formula  system  functional  remark  ground-state Bader charge of W [e]  Bader atomic charge q(W) in the core-hole final state, hole charge counted [e]  difference between the highest and lowest initial-state W 4f7/2 shifts of like atoms [eV]
adsorbate-free W (110) facet  surface W atom (bonded to 10 W, and to Ru of the adsorbate; level with the adsorbate-free surface's top heavy atom; one of 4 alike) beside the adsorbed product of the step RuCp2 → Ru(C5H5)* + C5H5*, coverage = 0.88/nm2  r2SCAN on r2SCAN+rVV10 geometries  the product may have lower forms  0.14  -0.47  0.19